Computed values

Compound  Symmetry  Functional  Result
La2AgGa4Al3  P-4m2  DFT-r2SCAN  La 5d electron count per atom (filled states) 2.2; barycentre of the filled part of the La 5d band referenced to the Fermi energy -2.61 eV; La 4f electron count per atom (filled states) 0.2; barycentre of the filled part of the La 4f band referenced to the Fermi energy -1.67 eV; Ag 4d electron count per atom (filled states) 9.7; barycentre of the filled part of the Ag 4d band referenced to the Fermi energy -5.49 eV
SrCa2Cu2  P4/mbm  DFT-r2SCAN  reflectivity at 450 nm 55 %; reflectivity at 550 nm 63 %; reflectivity at 633 nm 67 %; reflectivity at 650 nm 67 %
Rh5Pt4Zn intermetallic  Pmmm  DFT-r2SCAN  unscreened Drude plasma energy 5.11 eV; lowest of the three principal unscreened plasma energies 4.16 eV; Q_LSP (−ε′/ε″) at 633 nm 1.0; solar absorptance of an opaque sample 20 %; luminous transmittance T_lum for a 10 nm thin film 14 %; spectral width of the hyperbolic regime 0.00 eV
Pt5Ge2  C2/c  DFT-r2SCAN  electric field gradient (EFG) Vzz at germanium nuclei -7.96 ×10²¹ V/m²; quadrupole asymmetry parameter for germanium 0.27; Ge quadrupolar coupling magnitude 37.7 MHz; highest-frequency Ge NQR line 6.25 MHz
La2Ni3Sn5 intermetallic  Ibam  DFT-r2SCAN  density of states at the Fermi level 0.35 per eV per atom
cesium yttrium vanadium bromide (CsYVBr6)  P312  r2SCAN+U+rVV10  in-plane (ab) hole effective mass 28 m0
Hf3Rh2Pd  Cmmm  DFT-r2SCAN  average volume per atom 17.5 Å^3/atom
MnCr2Te4  Fd-3m  r2SCAN+rVV10  Te 5p electron count per atom (filled states) 4.6; barycentre of the filled part of the Te 5p band referenced to the Fermi energy -3.27 eV
yttrium rhodium zinc silicide (Y3Rh9Zn3Si2)  P-62m  DFT-r2SCAN  Rh–Si nearest-neighbor distance 2.37 Å; Rh–Zn nearest-neighbor distance 2.61 Å; Y–Rh nearest-neighbor distance 2.77 Å
Pt2AuIn  P4/mmm  DFT-r2SCAN  color coordinate L* 82; colour parameter a* 0.00; color parameter b* 5; CIELAB chroma C* 5
La6MgCo2 intermetallic  C2/m  DFT-r2SCAN  interband part of Im ε(ω) at a photon energy of 3 eV 12; interband part of Im ε(ω) at a photon energy of 5 eV 5.0
Th5Ge4As  I4/m  DFT-r2SCAN  reflection dip wavelength λ_dip 600 nm; dip reflectivity R_dip 39 %